compound; symmetry; method; result
TaVCr4; F-43m, No. 216; r²SCAN; "mean net atomic charge of Ta from Bader analysis 0.67 e; mean net atomic charge of V from Bader analysis 0.89 e; mean net atomic charge of Cr from Bader analysis -0.39 e"
V6FeSn; Pm-3, No. 200; r²SCAN; "mean net atomic charge of V from Bader analysis 0.39 e; mean net atomic charge of Fe from Bader analysis -1.10 e; mean net atomic charge of Sn from Bader analysis -1.27 e"
Cu3Cr8GeS16; R3m, No. 160; r²SCAN; "mean net atomic charge of Cu from Bader analysis 0.62 e; mean net atomic charge of Cr from Bader analysis 1.40 e; mean net atomic charge of Ge from Bader analysis 1.37 e; mean net atomic charge of S from Bader analysis -0.90 e"
Cs3RbNa2As2; P3m1, No. 156; r2SCAN+rVV10; "mean net atomic charge of Cs from Bader analysis 0.60 e; mean net atomic charge of Rb from Bader analysis 0.68 e; mean net atomic charge of Na from Bader analysis 0.75 e; mean net atomic charge of As from Bader analysis -1.99 e"
Na3LiTeO5; P-1, No. 2; r²SCAN; "mean net atomic charge of Na from Bader analysis 0.87 e; mean net atomic charge of Li from Bader analysis 0.90 e; mean net atomic charge of Te from Bader analysis 3.33 e; mean net atomic charge of O from Bader analysis -1.37 e"
Na3Nd2YTe6; C2/m, No. 12; r2SCAN+rVV10; "mean net atomic charge of Na from Bader analysis 0.86 e; mean net atomic charge of Nd from Bader analysis 1.78 e; mean net atomic charge of Y from Bader analysis 1.88 e; mean net atomic charge of Te from Bader analysis -1.33 e"
CaScZr2N4; Imma, No. 74; r²SCAN; "mean net atomic charge of Ca from Bader analysis 1.38 e; mean net atomic charge of Sc from Bader analysis 1.82 e; mean net atomic charge of Zr from Bader analysis 2.20 e; mean net atomic charge of N from Bader analysis -1.90 e"
Sr4AlSn8; Pmm2, No. 25; r²SCAN; "mean net atomic charge of Sr from Bader analysis 1.37 e; mean net atomic charge of Al from Bader analysis 0.73 e; mean net atomic charge of Sn from Bader analysis -0.77 e"
C10H11NO3S; P-1, No. 2; r2SCAN+rVV10; "mean net atomic charge of C from Bader analysis 0.14 e; mean net atomic charge of H from Bader analysis 0.08 e; mean net atomic charge of O from Bader analysis -1.31 e; mean net atomic charge of N from Bader analysis -1.41 e; mean net atomic charge of S from Bader analysis 3.12 e"
Rb3K3HgBr8; R-3m, No. 166; r2SCAN+rVV10; "mean net atomic charge of Rb from Bader analysis 0.84 e; mean net atomic charge of K from Bader analysis 0.84 e; mean net atomic charge of Hg from Bader analysis 0.79 e; mean net atomic charge of Br from Bader analysis -0.73 e"
Ba4NpN5; I4; r²SCAN; "mean net atomic charge of Ba from Bader analysis 1.35 e; mean net atomic charge of Np from Bader analysis 2.29 e; mean net atomic charge of N from Bader analysis -1.54 e"
C4H7N3O2S; P2/c, No. 13; r2SCAN+rVV10; "mean net atomic charge of C from Bader analysis 0.84 e; mean net atomic charge of H from Bader analysis 0.45 e; mean net atomic charge of O from Bader analysis -1.27 e; mean net atomic charge of N from Bader analysis -1.29 e; mean net atomic charge of S from Bader analysis -0.07 e"
La4GeN2; Cmcm; r²SCAN; "mean net atomic charge of La from Bader analysis 1.38 e; mean net atomic charge of Ge from Bader analysis -1.91 e; mean net atomic charge of N from Bader analysis -1.81 e"
La3Ni2Ru4; P-1, No. 2; r²SCAN; "mean net atomic charge of La from Bader analysis 1.24 e; mean net atomic charge of Ni from Bader analysis -0.47 e; mean net atomic charge of Ru from Bader analysis -0.70 e"
Sc4Ru3Rh; I4/mmm, No. 139; r²SCAN; "mean net atomic charge of Sc from Bader analysis 1.50 e; mean net atomic charge of Ru from Bader analysis -1.49 e; mean net atomic charge of Rh from Bader analysis -1.52 e"
Mg5Cu; C2/m, No. 12; r²SCAN; "mean net atomic charge of Mg from Bader analysis 0.70 e; mean net atomic charge of Cu from Bader analysis -3.52 e"
CaYIr2Ge4; Immm, No. 71; r²SCAN; "mean net atomic charge of Ca from Bader analysis 1.34 e; mean net atomic charge of Y from Bader analysis 1.81 e; mean net atomic charge of Ir from Bader analysis -1.36 e; mean net atomic charge of Ge from Bader analysis -0.11 e"
Y3Mg3PtCuAg; P-6, No. 174; r²SCAN; "mean net atomic charge of Y from Bader analysis 1.57 e; mean net atomic charge of Mg from Bader analysis 1.27 e; mean net atomic charge of Pt from Bader analysis -3.22 e; mean net atomic charge of Cu from Bader analysis -3.02 e; mean net atomic charge of Ag from Bader analysis -2.29 e"
Ta4BP; P4/mcc; r²SCAN; "mean net atomic charge of Ta from Bader analysis 0.75 e; mean net atomic charge of B from Bader analysis -1.53 e; mean net atomic charge of P from Bader analysis -1.47 e"
MgFeCrO4; Imma; r2SCAN+U; "mean net atomic charge of Mg from Bader analysis 1.75 e; mean net atomic charge of Fe from Bader analysis 1.91 e; mean net atomic charge of Cr from Bader analysis 1.86 e; mean net atomic charge of O from Bader analysis -1.38 e"
AgPd2F6; C2/m, No. 12; r²SCAN; "mean net atomic charge of Ag from Bader analysis 1.20 e; mean net atomic charge of Pd from Bader analysis 1.20 e; mean net atomic charge of F from Bader analysis -0.60 e"
AgMn2Se4; P2/m; r²SCAN; "mean net atomic charge of Ag from Bader analysis 0.43 e; mean net atomic charge of Mn from Bader analysis 1.18 e; mean net atomic charge of Se from Bader analysis -0.70 e"
Ba2HoSbO6; Fm-3m; r²SCAN; "mean net atomic charge of Ba from Bader analysis 1.58 e; mean net atomic charge of Ho from Bader analysis 2.18 e; mean net atomic charge of Sb from Bader analysis 3.05 e; mean net atomic charge of O from Bader analysis -1.40 e"
NaTlBaO3; C2/c, No. 15; r²SCAN; "mean net atomic charge of Na from Bader analysis 0.86 e; mean net atomic charge of Tl from Bader analysis 1.38 e; mean net atomic charge of Ba from Bader analysis 1.57 e; mean net atomic charge of O from Bader analysis -1.27 e"